r2SCAN+rVV10 predicts that H_i⁰ in AlGa4CuO8 (F-43m) (periodic cell with 28 atoms) (remark: doubtful: a missing or small moment may come from starting with too little spin, or none) has an electronic density of states near the Fermi level (within about 0.4 eV) of 0.241 states/eV per atom. SevenNet-l3i5 (machine-learned potential) gives O_B in AlB2-type YB2 (sublattice concentration 1/16) an energy of substitution of -2.15 eV. HSE06 gives the (110) surface of LaYNi2Ge4 (Amm2) (5.9 Å film) an electronic density of states near the Fermi level (within about 0.2 eV) of 0.295 states/eV per atom. LDA gives CrMgCs2H6 (P-3m1) an atomic volume of 16.0 Å3/atom. PBEsol gives the (001) facet of TaCa3N3 (Cmcm) (slab thickness = 5.1 Å) a calculated smallest direct gap of 1.083 eV. HSE06 gives CsLiSeO4 (F-43m) a calculated Eg of 6.18 eV. r²SCAN gives the (110) facet of Pt4Ru5 (I4/mmm) (slab thickness = 11.5 Å) a mean distance to the closest neighbouring atom of 2.608 angstrom, a film thickness t from the outermost nuclear positions of 9.449 angstrom and a closest atom–atom distance of 2.548 angstrom. HSE06 predicts that CuNaF3 (Pnma) has a maximum local spin moment of 0.837 μ_B. MACE-MPA-0 (machine-learned potential) gives V_Hf⁰ (next to 2 C and 3 N) in Hf8C4N3 (C2/m) (30-atom cell, chemical potentials of the pure elements) a ΔEf of 4.23 eV. r2SCAN-L predicts that Au_Sn in Co2Si-type SnPd2 (sublattice concentration 1/8) has an electronic density of states near the Fermi level (within about 0.4 eV) of 0.329 states/eV per atom. PBEsol gives Au_Pt in Pt4LaCa (F-43m) (sublattice concentration 1/16) an electronic density of states near the Fermi level (within about 0.4 eV) of 0.547 states/eV per atom. PBEsol predicts that LaCa5N4 (C2/m) has a Debye temperature derived from elastic moduli of 401.4 K. r2SCAN+SOC gives Sr2P (R-3m) a calculated Eg of 0.00 eV. HSE06 gives the (100) facet of ScSeS (P21) (slab thickness = 14.7 Å) (remark: doubtful: the cells may differ in a second way, such as a distortion that only some of them made, so their differences needn't come from the stated change) an ionisation energy of 4.95 eV. LDA predicts that a neutral La vacancy in MgLa2MoO6 (R-3) (30-atom cell) has an electronic density of states near the Fermi level (within about 0.4 eV) of 0.542 states/eV per atom, a net spin magnetic moment per cell of 0.000 μ_B and a maximum local spin moment of 0.000 μ_B. r2SCAN+rVV10 predicts that Cd_Zn in Ti2ZnMnO6 (R3) (sublattice concentration 1/4) has a calculated widest band gap in the vicinity of the Fermi level of 1.704 eV and a calculated E_LUMO − E_HOMO of 1.704 eV.